DFT results

At the MS0 level, Ge1 In2 S1 (R-3m) shows an average volume per atom of 22 A^3/atom. At the r2SCAN+D3(BJ)-ATM level, Na3TaSe4 (I-42m) shows a frequency of the lowest Γ-point optical mode (negative values denote imaginary frequencies) of 30.62 cm-1, an ε_∞ (isotropic average) of 3.641, a direction-averaged n(0) of 1.908 and a signed birefringence (n_ε − n_ω) of -0.014. According to GGA-PBEsol, C2 Ca1 Cu1 (Amm2) has a frequency of the lowest Γ-point optical mode (negative values denote imaginary frequencies) of 202.3 cm-1, an EPC constant λ of 0.515 and an electronic MFP λ_e (T = 300 K) of 4.968 nm. According to rev-vdW-DF2, Sn1 Te4 Zr1 (P2/m) has a heat of formation of -0.5 eV/atom. According to LDA, Mo2 Nb1 Si6 (C222) (+2% biaxial strain in the (001) plane) has a D(E) averaged from about 0.2 eV below to about 0.2 eV above E_F of 0.289 states/eV per atom. According to LDA, Pd2 Re1 Ti3 (P4/mmm) has a heat of formation of -0.5 eV/atom. According to HSE06+D3(BJ), orthorhombic CuGeO3 (Pmma) (+1% biaxial strain in the (001) plane, other dimensions held) (remark: not the ground state) has a frequency of the lowest Γ-point optical mode (negative values denote imaginary frequencies) of 47.81 cm-1. According to r²SCAN, MgVO3 (Cmcm) (+0.8% biaxial strain in the (100) plane) (remark: without LO-TO splitting) has a highest optical phonon frequency at Γ of 981 cm-1.